Calculated properties

formula	space group	case	functional	remark	result
ferroelectric lithium tantalate	-	(11-20) face, 7.8 Å thick film	GGA-PBE	-	average nearest-neighbour interatomic distance 1.914 angstrom; vertical distance between the film's topmost and bottommost nuclei 7.827 angstrom; shortest nearest-neighbor distance 1.804 angstrom
Sn2AsBr	Pmn21, No. 31	2D sheet, 1-layer-thick film	rev-vdW-DF2	-	average nearest-neighbour interatomic distance 2.760 angstrom; geometric thickness (center to center of the outermost atoms) 9.223 angstrom; unit cell dimension a 4.151 angstrom; unit-cell parameter b 4.917 angstrom
MgSiN2	R-3m	(10-10) surface, 4.9 Å film	GGA-PBEsol	-	average nearest-neighbour interatomic distance 1.757 angstrom; vertical distance between the film's topmost and bottommost nuclei 7.513 angstrom; shortest nearest-neighbor distance 1.628 angstrom
lanthanum yttrium oxide	C2/m, No. 12	(001) face, 5.7 Å thick film	DFT-LDA	-	average nearest-neighbour interatomic distance 2.235 angstrom; vertical distance between the film's topmost and bottommost nuclei 4.603 angstrom; shortest nearest-neighbor distance 2.208 angstrom
In2NP	P3m1, No. 156	(11-20) face, 9.7 Å thick film	GGA-PBE	-	average nearest-neighbour interatomic distance 2.248 angstrom; vertical distance between the film's topmost and bottommost nuclei 8.818 angstrom; shortest nearest-neighbor distance 2.081 angstrom
mercury	P63/mmc, No. 194	(11-20) face, 11.4 Å thick film	GGA-PBEsol	doubtful	average nearest-neighbour interatomic distance 3.122 angstrom
Nb2W3	C2/m, No. 12	(110) face, 12.8 Å thick film	GGA-PBEsol	-	average nearest-neighbour interatomic distance 2.669 angstrom; vertical distance between the film's topmost and bottommost nuclei 11.50 angstrom; shortest nearest-neighbor distance 2.546 angstrom
InGaPAs	P3m1, No. 156	(11-20) face, 4.1 Å thick film	GGA-PBEsol	-	average nearest-neighbour interatomic distance 2.372 angstrom; vertical distance between the film's topmost and bottommost nuclei 2.542 angstrom; shortest nearest-neighbor distance 2.306 angstrom
YSc2InN4	I-4m2, No. 119	(100) face, 11.6 Å thick film	GGA-PBEsol	-	average nearest-neighbour interatomic distance 2.216 angstrom; vertical distance between the film's topmost and bottommost nuclei 9.393 angstrom; shortest nearest-neighbor distance 2.159 angstrom
Pt2Si	P-62m	(10-10) surface, 16.9 Å film	GGA-PBEsol	-	average nearest-neighbour interatomic distance 2.410 angstrom; vertical distance between the film's topmost and bottommost nuclei 15.17 angstrom; shortest nearest-neighbor distance 2.295 angstrom
zinc-blende copper(I) bromide	-	(110) face, 6.1 Å thick film	r²SCAN	-	average nearest-neighbour interatomic distance 2.370 angstrom; vertical distance between the film's topmost and bottommost nuclei 4.570 angstrom; shortest nearest-neighbor distance 2.337 angstrom
NiPt	-	(100)-oriented film, ~9 Å thick ({111} of the parent cubic lattice), outermost Pt replaced by Cu	GGA-PBE	-	average nearest-neighbour interatomic distance 2.520 angstrom; geometric thickness (center to center of the outermost atoms) 6.388 angstrom; dNN between a substituted site and the rest of the film 2.587 angstrom
clinocervantite (antimony tetroxide)	-	(001) face, 11.8 Å thick film	GGA-PBEsol	-	average nearest-neighbour interatomic distance 1.973 angstrom; vertical distance between the film's topmost and bottommost nuclei 11.24 angstrom; shortest nearest-neighbor distance 1.918 angstrom
Zr3Ga2	P4/mbm, No. 127	(100) face, 10.9 Å thick film	GGA-PBEsol	-	average nearest-neighbour interatomic distance 2.702 angstrom; vertical distance between the film's topmost and bottommost nuclei 9.468 angstrom; shortest nearest-neighbor distance 2.557 angstrom
BiS2	C2/m	(001) surface, 22.0 Å film	GGA-PBEsol	-	average nearest-neighbour interatomic distance 2.444 angstrom; vertical distance between the film's topmost and bottommost nuclei 20.73 angstrom; shortest nearest-neighbor distance 2.059 angstrom
europium(II) fluoride	Fm-3m, No. 225	(111) face, 6.6 Å thick film	GGA-PBEsol	-	average nearest-neighbour interatomic distance 2.436 angstrom; vertical distance between the film's topmost and bottommost nuclei 4.809 angstrom; shortest nearest-neighbor distance 2.420 angstrom
LiSn	P2/m, No. 10	(110) face, 10.8 Å thick film	GGA-PBE	-	average nearest-neighbour interatomic distance 2.972 angstrom; vertical distance between the film's topmost and bottommost nuclei 9.321 angstrom; shortest nearest-neighbor distance 2.915 angstrom
GaAl2Sb3	P3m1, No. 156	(11-20) face, 4.3 Å thick film	r²SCAN	-	average nearest-neighbour interatomic distance 2.613 angstrom; vertical distance between the film's topmost and bottommost nuclei 2.746 angstrom; shortest nearest-neighbor distance 2.604 angstrom
gallium fluoride	R-3c, No. 167	(10-10) face, 5.7 Å thick film	GGA-PBEsol	-	average nearest-neighbour interatomic distance 1.827 angstrom; vertical distance between the film's topmost and bottommost nuclei 6.429 angstrom; shortest nearest-neighbor distance 1.764 angstrom
LiGe	I41/amd, No. 141	(001) face, 22.9 Å thick film	GGA-PBEsol	-	average nearest-neighbour interatomic distance 2.681 angstrom; vertical distance between the film's topmost and bottommost nuclei 21.39 angstrom; shortest nearest-neighbor distance 2.621 angstrom
MoGeO4	Cmmm	(010) surface, 6.7 Å film	GGA-PBE	not the ground state	average nearest-neighbour interatomic distance 1.890 angstrom; vertical distance between the film's topmost and bottommost nuclei 6.343 angstrom; shortest nearest-neighbor distance 1.830 angstrom
TaW	Cmm2, No. 35	(010) face, 4.6 Å thick film	GGA-PBEsol	-	average nearest-neighbour interatomic distance 2.652 angstrom; vertical distance between the film's topmost and bottommost nuclei 2.294 angstrom; shortest nearest-neighbor distance 2.546 angstrom
LaTiGe2	Cmcm, No. 63	(001) face, 10.4 Å thick film	GGA-PBEsol	-	average nearest-neighbour interatomic distance 2.696 angstrom; vertical distance between the film's topmost and bottommost nuclei 8.629 angstrom; shortest nearest-neighbor distance 2.478 angstrom
NiCu4	C2/m, No. 12	(100) face, 3.6 Å thick film	DFT-LDA	-	average nearest-neighbour interatomic distance 2.401 angstrom; vertical distance between the film's topmost and bottommost nuclei 2.206 angstrom; shortest nearest-neighbor distance 2.396 angstrom